DFT results

InGaZnO4 quenched into the amorphous state at 270 K ps⁻¹, O atom (bonded to 2 In and 2 Zn at 1.92 to 2.30 Å), no defects, quench #3; r²SCAN (remark: such values missed their lab check; a learned potential made the glass); quadrupole coupling C_Q of ¹⁷O: 0.88 MHz; field-gradient asymmetry η: 0.83